Measurements on Pt (Fm-3m) find a C44 of 76.5 GPa (single crystal, 300 K). optB86b-vdW predicts that fcc platinum has an elastic constant C44 of 71.50 GPa.